DFT results

compound; space group; method; result
K2La2O(BO3)2; P21/c; r²SCAN; "density 4.41 g/cm³; energy above competing phases -32 meV/atom; cohesive energy 6.22 eV/atom"
Y2Zn15Ga2; R-3m; r²SCAN; "density 7.24 g/cm³; energy above competing phases 11 meV/atom; cohesive energy 2.17 eV/atom; states at Fermi level 0.21 per eV per atom"
Mg2CdZnSe4; I-42m; r2SCAN+rVV10; "density 4.39 g/cm³; energy above competing phases 20 meV/atom; cohesive energy 3.29 eV/atom"
B2 RhGa; Pm-3m; r²SCAN; "density 10.59 g/cm³; energy above competing phases -59 meV/atom; cohesive energy 4.87 eV/atom; states at Fermi level 0.30 per eV per atom"